With r2SCAN, we obtain for Mg4Se3 (P-43m) a hole effective mass in the lightest direction of 0.50 m_0, a largest principal effective mass of holes of 0.50 m_0, a density of states effective mass of holes m_dh of 2.12 m_0, a separation ΔE between the top valence band and the next lower band at the hole band edge of 1.83 eV, a closest approach in energy of the top valence band to the next lower band around the VBM of 1.54 eV and a magnitude of the exchange splitting of the valence band edge of 0.00 eV.
Calculations on ZnBeSe2 (I-42d) with a calculation of effective masses (r²SCAN on HSE06's structure, without spin-orbit coupling) yield a hole effective mass in the lightest direction of 0.65 m_0, a largest principal effective mass of holes of 0.66 m_0, a density of states effective mass of holes m_dh of 1.29 m_0, a separation ΔE between the top valence band and the next lower band at the hole band edge of 0.03 eV and a closest approach in energy of the top valence band to the next lower band around the VBM of 0.00 eV.
With r²SCAN+U, we obtain for rhombohedral lanthanum nickel manganite a hole effective mass in the lightest direction of 0.92 m_0, a largest principal effective mass of holes of 0.95 m_0, a density of states effective mass of holes m_dh of 2.46 m_0, a separation ΔE between the top valence band and the next lower band at the hole band edge of 0.09 eV, a closest approach in energy of the top valence band to the next lower band around the VBM of 0.02 eV and a magnitude of the exchange splitting of the valence band edge of 0.61 eV.
With r2SCAN, we obtain for CsLaCdTe3 (Cmcm) a hole effective mass in the lightest direction of 0.31 m_0, a largest principal effective mass of holes of 2.91 m_0, a density of states effective mass of holes m_dh of 1.24 m_0, a separation ΔE between the top valence band and the next lower band at the hole band edge of 0.11 eV, a closest approach in energy of the top valence band to the next lower band around the VBM of 0.00 eV and a magnitude of the exchange splitting of the valence band edge of 0.00 eV.